Within DFT (r2SCAN), Zn5Rh2Mg5 (C2/m) is found to have a states at the Fermi level per eV per atom of its element (Rh 4d) of 0.52 and a states at the Fermi level per eV per atom of its element (Zn 3d) of 0.007.